Computed values

At the transition-state theory on rev-vdW-DF2 on r²SCAN+rVV10 geometries level, a lone H atom on free-standing graphene with a 90°-rotated C-C bond (Stone-Wales defect) (remark: not checked against measurements; bonds of the sheet break open; the atom probably desorbs more easily than it passes; rough, by a factor of ten or more; no tunnelling) shows a log10 of the rate constant in s⁻¹ for crossing the barrier through the sheet from the landing site at 25 °C of -39.1 and a log10 of the rate constant in s⁻¹ for crossing the barrier through the sheet from the landing site at 400 °C of -9.9.